Within ωB97X-D3(BJ), gaseous SiH3(StBu)⁻ (doublet, anion of: (tert-butanethiolato)silane) (remark: the ion is at best metastable) is found to have a highest net Hirshfeld spin carried by any one H atom bonded only to the central Si of 0.13 and a Hirshfeld spin population on the tert-butanethiolato ligand of 0.33. Within ωB97X-D3(BJ), gaseous (SiH3)2O⁺ (doublet, cation of: disiloxane) is found to have a highest net Hirshfeld spin carried by any one H atom bonded only to the central Si of 0.25 and a Hirshfeld spin population on the siloxo ligand of 0.59. gaseous SiH3(Me-amd)⁻ (doublet, anion of: (N,N'-dimethylacetamidinato)silane) was studied in ωB97X-D3(BJ) (remark: the ion is at best metastable), where its highest net Hirshfeld spin carried by any one H atom bonded only to the central Si equals 0.01 and its Hirshfeld spin population on the N,N'-dimethylacetamidinato ligand equals 0.94. gaseous SiH3(SH)⁻ (doublet, anion of: (sulfanyl)silane) was studied in ωB97X-D3(BJ) (remark: the ion is at best metastable), where its highest net Hirshfeld spin carried by any one H atom bonded only to the central Si equals 0.12 and its Hirshfeld spin population on the sulfanyl ligand equals 0.28.